Calculations on Ni on the Al site (Ni_Al) in GaAl3P4 (P-43m) (ordered phase of the alloy) with HSE06 hybrid DFT yield a minimum Ni–P interatomic distance in charge state 0 of 2.29 Å, a distance of the Ni atom from the lattice site, charge 0 of 0.01 Å, a minimum Ni–P interatomic distance in charge state -1 of 2.32 Å, a distance of the Ni atom from the lattice site, charge -1 of 0.13 Å, a minimum Ni–P interatomic distance in charge state -2 of 2.30 Å and a distance of the Ni atom from the lattice site, charge -2 of 0.02 Å.